DFT results

According to B3LYP-D4/C-PCM with no outer waters, the aqueous species Zr(C3H4O3)(H2O)6²⁺ (square antiprismatic, singlet, ligand bound by 1 alcohol O and 1 carboxyl O; ligand, in any protonation state: L-lactate) has a r(Zr–O), ligand alcohol of 1.977 Å, a Zr–O(carboxyl) bond length of 2.146 Å, a d_min(Zr–OH2) of 2.256 Å and a maximum Zr–O(water) bond length of 2.360 Å.